compound & space group & system & functional & remark & result \\
\hline
Sn$_2$Ni$_4$MgSr & #166 & - & PBEsol & - & density of states within about 0.2 eV of the Fermi level 0.610 states/eV per atom \\
Cu$_3$BaO$_4$ & #65 & under uniaxial strain of +1.5% in the [001] direction & LDA & - & density of states within about 0.2 eV of the Fermi level 0.401 states/eV per atom \\
Hf4Mo & Fmmm & - & r2SCAN+SOC & - & density of states within about 0.2 eV of the Fermi level 1.401 states/eV per atom \\
Au$_2$Pd$_6$Re & #12 & - & r2SCAN-L & - & density of states within about 0.2 eV of the Fermi level 1.121 states/eV per atom \\
MoVPtS$_6$ & #8 & under an applied pressure of 4 GPa & mBEEF & - & density of states within about 0.2 eV of the Fermi level 0.320 states/eV per atom \\
europium polonide & #225 & - & PBEsol+SOC & - & density of states within about 0.2 eV of the Fermi level 1.859 states/eV per atom; largest spin moment on one atom 6.588 μB; largest orbital moment on one atom, in size 0.197 μB \\
Ga$_2$Ni$_4$La$_2$Ca & #12 & sheared by +2.25% between the [001] and [010] axes & PBEsol & - & density of states within about 0.2 eV of the Fermi level 0.624 states/eV per atom; energy relative to the unstrained cell 1.255 meV/atom; shear stress 0.931 GPa \\
Ru$_2$BaGe$_2$ & #70 & under an applied pressure of 6 GPa & r2SCAN & - & density of states within about 0.2 eV of the Fermi level 0.256 states/eV per atom \\
CuNi$_5$ & #187 & +0.75% equibiaxial strain in (0001) & LDA & - & density of states within about 0.2 eV of the Fermi level 1.686 states/eV per atom; spin polarisation near the Fermi level -76.73 %; largest spin moment on one atom 0.626 μB; magnetocrystalline anisotropy (positive for an easy axis) -0.010 meV/atom; magnetocrystalline anisotropy per volume (positive for an easy axis) -0.157 MJ/m³; orbital moment of the most magnetic element 0.043 μB \\
Zn$_2$Ta$_2$C & #166 & - & PBEsol & - & density of states within about 0.2 eV of the Fermi level 0.402 states/eV per atom; shear modulus (Hill average) 39.17 GPa; Young's modulus (Hill average) 107.8 GPa; elastic constant C11 264.1 GPa; elastic constant C12 138.4 GPa; elastic constant C13 76.29 GPa \\
ordered MgIn$_{0.75}$Ga$_{0.25}$ & #123 & - & TPSS & - & density of states within about 0.2 eV of the Fermi level 0.365 states/eV per atom \\
Cr3Au7 & C2/m & - & HISS & not the ground state & density of states within about 0.2 eV of the Fermi level 0.246 states/eV per atom; spin polarisation near the Fermi level -1.71 %; largest spin moment on one atom 4.242 μB \\
Ir4Hg3Si & I4/mmm & - & WC & - & density of states within about 0.2 eV of the Fermi level 0.672 states/eV per atom \\
HfScSb & #129 & - & PBEsol & - & density of states within about 0.2 eV of the Fermi level 0.838 states/eV per atom; shear modulus (Hill average) 38.69 GPa; Young's modulus (Hill average) 102.4 GPa; elastic constant C11 119.3 GPa; elastic constant C12 83.64 GPa; elastic constant C13 71.79 GPa \\
Y3Pd2In3 & P-62m & -0.8% biaxial strain in the (0001) plane & r2SCAN+D3(BJ) & - & density of states within about 0.2 eV of the Fermi level 0.557 states/eV per atom; energy relative to the unstrained cell 1.333 meV/atom; mean in-plane stress, positive in tension -1.106 GPa \\
Ti2Se3 & R-3m & +2% uniaxial strain along [11-20], other dimensions held & LDA & - & density of states within about 0.2 eV of the Fermi level 0.868 states/eV per atom \\
PtCo2 & Fd-3m & - & PBEsol & - & density of states within about 0.2 eV of the Fermi level 1.408 states/eV per atom; spin polarisation near the Fermi level -82.92 %; shear modulus (Hill average) 82.84 GPa; Young's modulus (Hill average) 223.6 GPa; elastic constant C11 334.6 GPa; elastic constant C12 203.9 GPa \\
RhMn$_2$N & #187 & - & r2SCAN & doubtful: a missing or small moment may come from starting with too little spin, or none & density of states within about 0.2 eV of the Fermi level 1.129 states/eV per atom; mean Fermi velocity 2.744 10⁵ m/s \\
In3PAs2 & P-3m1 & - & r2SCAN+D3(BJ) & doubtful & density of states within about 0.2 eV of the Fermi level 0.462 states/eV per atom \\
Ti$_2$YN$_3$ & #139 & +2% (001) biaxial strain, out-of-plane dimension fixed & r2SCAN & doubtful: the average over energy may be far from the value at the Fermi level itself, and can even change the other way & density of states within about 0.2 eV of the Fermi level 0.424 states/eV per atom \\
MoCr$_4$Ta$_5$ & #123 & with the lattice vectors of Ta$_5$W$_4$Mo & r2SCAN & - & density of states within about 0.2 eV of the Fermi level 1.133 states/eV per atom \\
Ni$_3$Ca$_2$ & #164 & with the lattice vectors of Sr$_2$Ni$_3$ & MS-B86bl & - & density of states within about 0.2 eV of the Fermi level 0.902 states/eV per atom \\
GaPt$_2$Mg$_2$ & #71 & - & rSCAN & - & density of states within about 0.2 eV of the Fermi level 0.294 states/eV per atom \\
AlLaO & #129 & - & LDA & - & density of states within about 0.2 eV of the Fermi level 0.571 states/eV per atom \\